Mo3O4(PO4)3 (P-1)
functional: r2SCAN+U
formation energy: -2.2 eV/atom

CaZr2IrO8 (Cmmm)
functional: r²SCAN
formation energy: -2.6 eV/atom

C12H14N2OS (P-1)
functional: r2SCAN+rVV10
formation energy: -0.1 eV/atom

Zr2As3Se (P4mm)
functional: r²SCAN
formation energy: -1.1 eV/atom

Tl2HgSiF6 (C2/m)
functional: r²SCAN
formation energy: -2.5 eV/atom

SrMg2RhGa (P4/mmm)
functional: r²SCAN
formation energy: -0.4 eV/atom

La3Ir (Pnma)
functional: r²SCAN
formation energy: -0.5 eV/atom

Cr2B3 (Cmcm)
functional: r²SCAN
formation energy: -0.4 eV/atom

BaPbCdBr6 (P-31c)
functional: r2SCAN+rVV10
formation energy: -1.5 eV/atom

Li6RuH8 (Fm-3m)
functional: r²SCAN
formation energy: -0.5 eV/atom

K4BaV2S8 (Ibam)
functional: r2SCAN+rVV10
formation energy: -1.5 eV/atom

Y3Rh2AuZn3 (P-62m)
functional: r²SCAN
formation energy: -0.7 eV/atom

Ag3CuPd3O8 (C2/m)
functional: r²SCAN
formation energy: -0.4 eV/atom

Cs4ThNp3Se8 (R-3m)
functional: r2SCAN+rVV10
formation energy: -1.8 eV/atom

K3CuNi2F9 (C2/m)
functional: r2SCAN+U
formation energy: -2.6 eV/atom

Pt2IrTe6 (C2/m)
functional: r2SCAN+rVV10
formation energy: -0.4 eV/atom

Sr2MgPd3Ga4 (P-4m2)
functional: r²SCAN
formation energy: -0.6 eV/atom

Ca2Sc2Si2O (I4/mmm)
functional: r²SCAN
formation energy: -1.5 eV/atom

Ag2CuF5 (Pbam)
functional: r²SCAN
formation energy: -1.5 eV/atom

Mn2P2O7 (P2_1/c)
functional: r2SCAN+U
formation energy: -2.5 eV/atom

Ti4NbIn3 (I4/mmm)
functional: r²SCAN
formation energy: -0.2 eV/atom

K2CrP2S7 (C2/m)
functional: r2SCAN+rVV10
formation energy: -0.9 eV/atom

Mg6BiSb (Amm2)
functional: r2SCAN+rVV10
formation energy: -0.1 eV/atom

Sr4RhPd (C2/c)
functional: r²SCAN
formation energy: -0.3 eV/atom

Rh2PdSn (P4/mmm)
functional: r²SCAN
formation energy: -0.3 eV/atom

Mg4Pd5Sn (P4/mmm)
functional: r²SCAN
formation energy: -0.6 eV/atom

BaBiAtO6 (P312)
functional: r²SCAN
formation energy: -1.3 eV/atom

LaCu3Si2 (C2/m)
functional: r²SCAN
formation energy: -0.5 eV/atom

C2H11N2O4P (P21/c)
functional: r2SCAN+rVV10
formation energy: -0.8 eV/atom

Ca2LaPt2 (P2_1/m)
functional: r²SCAN
formation energy: -1.0 eV/atom

Rb3UCl6 (P2_1/c)
functional: r2SCAN+U
formation energy: -2.3 eV/atom

BaCa2Ag2Sn2 (R-3m)
functional: r²SCAN
formation energy: -0.6 eV/atom